{"compound": "alpha-cristobalite SiO2 (101) surface carrying 4.9 × 10¹⁴ single silanols/cm²", "system": "band of the rock of CH3 bonded to Si (the highest in wavenumber of 3 such; 3 modes per cell) at the reacting site before the step O-SiMe3* + GaMe3 → O-GaMe2* + SiMe4 (earlier: SiMe3(NMe2) binds at O-H and loses NMe2 as HNMe2), computational cell 1.6 nm² in area", "method": "rev-vdW-DF2", "remark": "not checked against measurements", "infrared intensity per cell for polarization perpendicular to the surface [km/mol]": 37}